The (110) surface of Rb2LiAlH6 [Fm-3m] (11.3 Å film) was studied in HSE06, where its height difference between the highest and lowest nuclei in the film equals 10.83 Å and its minimum interatomic distance equals 1.669 Å. Within PBEsol, the (100) CeRuSiH surface [P4/nmm] (8.3-Å-thick slab) is found to have a height difference between the highest and lowest nuclei in the film of 6.187 Å and a minimum interatomic distance of 2.307 Å. the (0001) hexagonal LaH<sub>3</sub>O<sub>3</sub> surface [P6<sub>3</sub>/m] (3.8-Å-thick slab) was studied in HSE06, where its height difference between the highest and lowest nuclei in the film equals 4.073 Å and its minimum interatomic distance equals 0.956 Å. Within HSE06, the (11-20) surface of LuTeH [P-6m2] (3.9 Å film) is found to have a height difference between the highest and lowest nuclei in the film of 2.968 Å and a minimum interatomic distance of 2.082 Å. Within r2SCAN, the (101) Hf<sub>2</sub>PdH<sub>2</sub> surface [I4/mmm] (12.2-Å-thick slab) is found to have a height difference between the highest and lowest nuclei in the film of 11.08 Å and a minimum interatomic distance of 1.918 Å. Within r2SCAN, the (110) K<sub>5</sub>HBr<sub>4</sub> surface [I4/mmm] (13.0-Å-thick slab) is found to have a height difference between the highest and lowest nuclei in the film of 9.957 Å and a minimum interatomic distance of 2.763 Å. The (11-20) surface of Cs4KH5 [R-3m] (4.3 Å film) was studied in HSE06, where its height difference between the highest and lowest nuclei in the film equals 2.274 Å and its minimum interatomic distance equals 2.601 Å. Within HSE06, the (010) Ba<sub>2</sub>PdPH surface [P2<sub>1</sub>/m] (8.8-Å-thick slab) is found to have a height difference between the highest and lowest nuclei in the film of 7.624 Å and a minimum interatomic distance of 1.666 Å. the (11-20) KInSbH surface [R3m] (9.1-Å-thick slab) was studied in HSE06, where its height difference between the highest and lowest nuclei in the film equals 7.707 Å and its minimum interatomic distance equals 1.818 Å. the (100) CsKPdH<sub>4</sub> surface [I-4m2] (9.1-Å-thick slab) was studied in HSE06, where its height difference between the highest and lowest nuclei in the film equals 7.909 Å and its minimum interatomic distance equals 1.630 Å. Within r2SCAN, the (11-20) SrHSBr surface [P6<sub>3</sub>mc] (4.7-Å-thick slab) is found to have a height difference between the highest and lowest nuclei in the film of 3.236 Å and a minimum interatomic distance of 1.344 Å. the (11-20) LaOH surface [R-3m] (4.0-Å-thick slab) was studied in HSE06, where its height difference between the highest and lowest nuclei in the film equals 2.039 Å and its minimum interatomic distance equals 2.207 Å.